Within GGA-PBEsol, HfN3NbTi (010) in Imm2 (t_film = 6.5 Å) is found to have a surface energy of 1.60 J/m2. In experiments on K (bcc, Im-3m), the mean surface energy is 0.149 J/m². The (0001) surface of hcp K in P63/mmc (15.6 Å film) was studied in PBE+D3(BJ) (remark: doubtful: it includes the strain energy of another functional's geometry), where its surface energy equals 0.14 J/m2.